First-principles data

According to r²SCAN, Li4MnPu3Se8 [R-3m, rhombohedral] has a Mn 3d orbital occupancy per atom of 5.3, a Mn 3d-band center vs. EF (occupied states) of -3.26 eV, a Pu 6d orbital occupancy per atom of 2.2, a Pu 5f orbital occupancy per atom of 5.2, a Pu 5f-band center vs. EF (occupied states) of -1.27 eV and a Se 4p orbital occupancy per atom of 4.7.
At the r2SCAN+rVV10 level, La5SbS4 [Immm, orthorhombic] shows a calculated bandgap energy of 0.00 eV.
At the r²SCAN level, Sc3Ag2Zn7 [R-3m] shows a plasma energy of 4.64 eV, an RMS Fermi velocity of 4.70 ×10⁵ m/s, a resistivity–mean free path product (ρλ) of 11.6 ×10⁻¹⁶ Ω m², a minimum plasma energy ħω_p of 4.37 eV, a Drude plasma energy (maximum over directions) of 4.76 eV and a ρλ product along the best axis of 10.7 ×10⁻¹⁶ Ω m².
According to HSE, Li5NiMn2O8 [C2/m] has a calculated bandgap energy of 2.70 eV.
At the r²SCAN level, VW [Imma, orthorhombic] shows an unscreened Drude plasma energy of 6.60 eV, a minimum unscreened plasma energy over polarizations of 5.83 eV, a plasmonic figure of merit −ε′/ε″ at 633 nm of 0.06, a solar absorptance at zero transmittance of 35 %, a visible light transmission (VLT) through a 10 nm film of 18 % and a width of the hyperbolic region of 0.00 eV.
At the r²SCAN level, Ti2NiPtCu2Al2 [P-4m2, tetragonal] shows a 450 nm reflectance of 41 %, a 550 nm reflectance of 43 %, a 633 nm reflectance of 49 % and a 650 nm reflectance of 49 %.
According to HSE, SrPb2SnBr8 [P2/m, monoclinic] has a calculated minimum vertical gap between the valence and conduction bands of 3.32 eV, a calculated SOC-corrected band gap of 2.50 eV and a calculated direct gap Eg,dir with spin-orbit coupling included of 2.81 eV.
At the r2SCAN + spin-orbit coupling level, AsI [C2/m, monoclinic] shows a magnitude of the valence-band spin splitting of 0.00 meV, a coefficient α of the SOC-induced valence-band spin splitting of 0.00 eV Å, a conduction-electron spin splitting of 0.00 meV and a spin-splitting coefficient αCB of 0.00 eV Å.
At the HSE level, hexagonal yttrium orthoferrite [P63cm, hexagonal] shows a calculated minimum vertical gap between the valence and conduction bands of 3.06 eV. In the lab, YFeO3 (Pnma) shows a band gap of 2.6 eV (n-type).
According to r²SCAN, Sc3Rh2Al9 [Immm, orthorhombic] has a ⟨ε2^inter⟩ (800–2500 nm) of 36.
At the r²SCAN level, Cu8Zn2Si [C2/m, monoclinic] shows a Fermi-level DOS projected onto Cu 3d orbitals (per eV per Cu atom) of 0.086, a Fermi-level DOS projected onto Zn 3d orbitals (per eV per Zn atom) of 0.007 and a Fermi-level DOS projected onto Si 3p orbitals (per eV per Si atom) of 0.50.
According to r²SCAN, Mg8InAl2 [Imm2] has a mean net atomic charge of Mg from Bader analysis of 1.30 e, a mean net atomic charge of In from Bader analysis of -3.22 e and a mean net atomic charge of Al from Bader analysis of -3.59 e.
At the r2SCAN+rVV10 level, CaIn6Bi2 [C2/m, monoclinic] shows a smallest indium–indium separation d_min of 2.92 Å, a closest In–Bi contact distance of 3.07 Å and a closest Ca–In contact distance of 3.20 Å.
At the r²SCAN level, Sr2Pt3CuSi4 [P-4m2, tetragonal] shows an absolute value of eQV_zz/h at the copper nucleus of 5.56 MHz and a highest-frequency Cu NQR line of 2.78 MHz.
According to r²SCAN, Eu2MgReO6 [P21/c] has a mean net atomic charge of Eu from Bader analysis of 1.83 e, a mean net atomic charge of Mg from Bader analysis of 1.76 e, a mean net atomic charge of Re from Bader analysis of 2.55 e and a mean net atomic charge of O from Bader analysis of -1.33 e.
According to r²SCAN, Sc4Ni7Ge6 [Im-3m, cubic] has a small-sphere absorption in water over the 400–700 nm range of 17 μm²/μm³ and a small-sphere absorption in water over the 700–1350 nm range of 4.9 μm²/μm³.